According to rev-vdW-DF2 on r2SCAN+rVV10 geometries, the reaction Si-O + CH3OH → Si-OCH3 + H-O of one molecule with one Si-O bond in a-SiO<sub>2</sub> (lowest value found among bonds of this type) (remark: barely checked against measurements; a learned potential made the glass; probably about 0.2 eV too low, to judge by coupled cluster on molecules) has an E(TS) − E(free molecule) − E(empty glass) of 0.26 eV.

At the rev-vdW-DF2 on r2SCAN+rVV10 geometries level, the reaction Si-O + H2O → Si-OH + H-O of one molecule with one Si-O bond in a-Hf<sub>2</sub>Si<sub>2</sub>O<sub>5</sub>N<sub>2</sub> (single typical site: bond length 1.59 Å, Si under attack with 3 O and 1 N neighbors, departing O with 2 Si neighbors and a bond angle of 171°) (remark: barely checked against measurements; a learned potential made the glass; other bonds change too; probably about 0.2 eV too low, to judge by coupled cluster on molecules; the search is unsure in glasses with a metal; the highest of 2 saddles; the attacked bond doesn't fully break; a higher saddle may lie on the way) shows an E(TS) − E(free molecule) − E(empty glass) of 1.04 eV.

According to rev-vdW-DF2//r2SCAN+rVV10, the reaction O-H* + Hf(MeCp)2Me2 → O-Hf(MeCp)2Me* + CH4 (Hf(MeCp)2Me2 = dimethylbis(methylcyclopentadienyl)hafnium) at a full inhibitor layer of acetic acid (bound by AcOH + OH* → C2H3O2* + H2O; 6.7 per nm²), less one molecule per cell, on amorphous HfO<sub>2</sub> with 6.7 OH/nm² (A = 1.19 nm² per cell) (remark: not checked against measurements; a surface atom is drawn up, over an unknown barrier; an unconfirmed saddle; one patch of a glass that a learned potential made) has an E<sub>TS</sub> − E(separated reactants) of 0.73 eV, an energy barrier with respect to the adsorbed state of 1.43 eV and a transition-state destabilization by the inhibitor (positive if raised), inhibited minus uninhibited surface at their respective best sites of 1.02 eV.

At the r2SCAN+rVV10 level, the reaction Si-CH3 + NH3 → Si-NH2 + CH4 of one molecule with one Si-CH3 bond in porous organosilicate glass (SiCOH) with a CH3:Si ratio of 2:3 (Si<sub>27</sub>C<sub>18</sub>O<sub>45</sub>H<sub>54</sub> model) (mean of representative bonds, n = 3) (remark: barely checked against measurements; the glass is a bond-switching model; probably about 0.2 eV too low, to judge by coupled cluster on molecules) shows an E(TS) − E(free molecule) − E(empty glass) of 2.15 eV and a barrier height from the molecule's lowest-energy configuration adjacent to the bond of 2.48 eV.

According to optB88-vdW//r2SCAN+rVV10, the reaction [C2H3O2]* + Zr(NMe2)4 → NMe2* + [C2H3O2]Zr(NMe2)3* (Zr(NMe2)4 = tetrakis(dimethylamido)zirconium) at a full inhibitor layer of acetic acid (bound by AcOH → C2H3O2* + ½ H2; 6.7 per nm²), less one molecule per cell, on clean (111) facet of Cu (A = 1.48 nm² per cell) (remark: not checked against measurements; from a constrained structure, not a true saddle; the top may be a constrained point on the way into the layer) has an E<sub>TS</sub> − E(separated reactants) of -0.32 eV.

According to r2SCAN+rVV10, the reaction N-H* + Mo(NtBu)2(NMe2)2 → N-Mo(NtBu)2(NMe2)* + HNMe2 (Mo(NtBu)2(NMe2)2 = bis(tert-butylimido)bis(dimethylamido)molybdenum) at a full inhibitor layer of acetylacetone (enol) (bound by Hacac + NH2* → C5H7O2* + NH3; 3.4 per nm²), less one molecule per cell, on a-Si<sub>3</sub>N<sub>4</sub> with an areal density of 4.3 per nm² for NH<sub>2</sub> and 4.3 per nm² for NH (A = 1.16 nm² per cell) (remark: not checked against measurements; from a constrained structure, not a true saddle; its edge-sharing tetrahedra may be unusually reactive; one patch of a glass that a learned potential made; the slab has a lower form) has an E<sub>TS</sub> − E(separated reactants) of 2.36 eV and a transition-state destabilization by the inhibitor (positive if raised), inhibited minus uninhibited surface at their respective best sites of 2.78 eV.

At the r2SCAN+rVV10 level, the reaction Hf(OiPr)4 → C12H27HfO4* + H* (by C-H scission; Hf(OiPr)4 = tetraisopropoxohafnium) at a full inhibitor layer of bis(dimethylamino)dimethylsilane (bound by SiMe2(NMe2)2 → SiC4H12N* + C2H6N*; 1.3 per nm²) on clean (110) facet of W (A = 1.48 nm² per cell) (remark: not checked against measurements; an unconfirmed saddle; the inhibitors move aside, over an unknown barrier) shows an E<sub>TS</sub> − E(separated reactants) of 0.45 eV, an energy barrier with respect to the adsorbed state of 1.42 eV and a transition-state destabilization by the inhibitor (positive if raised), inhibited minus uninhibited surface at their respective best sites of 3.80 eV.

According to optB88-vdW//r2SCAN+rVV10, the reaction O-[C3H9Si]* + MoO2Cl2 → O-MoOCl2(O[C3H9Si])* at a full inhibitor layer of (dimethylamino)trimethylsilane (bound by SiMe3(NMe2) + H* → SiC3H9* + C2H7N; 2.7 per nm²), less one molecule per cell, on a-MoO<sub>3</sub> surface (4.1 OH nm⁻²) representing the native oxide of molybdenum (A = 1.46 nm² per cell) (remark: not checked against measurements; from a constrained structure, not a true saddle; one patch of a glass that a learned potential made) has an E<sub>TS</sub> − E(separated reactants) of 1.35 eV and an energy barrier with respect to the adsorbed state of 2.39 eV.